Computed values

Task: estimate the transition-state theory on r2SCAN+rVV10 result for the reaction [C6H6N]* + MoF6 → F* + [C6H6N]MoF5* at a full inhibitor layer of aniline (bound by aniline → C6H6N* + ½ H2; 2.7 per nm²) on bare W(110) (1.48 nm² cell, gas at 10 Pa) (remark: not checked against measurements; an unconfirmed saddle; with estimated vibrations).
Answer: log₁₀ of the Arrhenius prefactor for the surface reaction starting from the adsorbed state, in s⁻¹, at 400 °C 13.2 and log10 of the first-order rate constant for reaction of the adsorbed species, in s⁻¹, at 400 °C 4.5

Q: What does transition-state theory on r2SCAN+rVV10 give for the reaction MoO2Cl2 → MoO2Cl2* (between the inhibitors) at a full inhibitor layer of CF3C2H4SH (bound by CF3C2H4SH → C3H4SF3* + ½ H2; 5.9 per nm²) on bare Mo(110) (1.54 nm² cell, gas at 10 Pa) (remark: not checked against measurements; from a constrained structure, not a true saddle; the inhibitors move aside, over an unknown barrier; the top may be a constrained point on the way into the layer; with estimated vibrations)?
A: The log₁₀ of the Arrhenius prefactor for the surface reaction starting from the adsorbed state, in s⁻¹, at 400 °C is 12.2 and the log10 of the first-order rate constant for reaction of the adsorbed species, in s⁻¹, at 400 °C is -10.6.